tetragonal MnSn2(101) slab (I4/mcm), 8.2 Å slab | r²SCAN (remark: doubtful: it includes the strain energy of another functional's geometry) | surface energy: 0.6 J/m²
rhombohedral CuInAlO4 (R3m), neutral Al_Cu, 28-site supercell | BLYP | net spin moment of the cell: 2 μB | largest spin moment on one atom: 0.450 μB
monoclinic TiSn2S6 (C2/m), 2D sheet, 2-layer stack | PBE+D3(BJ) | mean distance to the nearest neighbour: 2.499 Å | height between the outermost atoms: 8.816 Å | mean spacing of the layers: 5.747 Å
rhombohedral Tl3GaAl4 (R-3m) | GGA-PBEsol | formation energy: 0.3 eV per atom